First-principles data

Formula & Symmetry & Functional & Remark & Formation energy [eV/atom] \\
\hline
Cu₄Mg₂SiGeS₈ & Pm, No. 6 & BEEF-vdW & doubtful: it includes the strain energy of another functional's geometry & -0.71 \\
Cu3Ir4Ge2 & P-3m1 & MS0 & doubtful: it includes the strain energy of another functional's geometry & -0.04 \\